Calculated properties

We ran PET-OMat-S (machine-learned potential) on CuPt2Co (space group I4/mmm) (remark: without LO-TO splitting) and found that its highest zone-center phonon frequency is 218 cm⁻¹. We ran r2SCAN meta-GGA on InCu2Hf(110) (space group Fm-3m) (6.7 Å film) and found that its density of states within about 0.2 eV of the Fermi level is 0.650 states/eV per atom.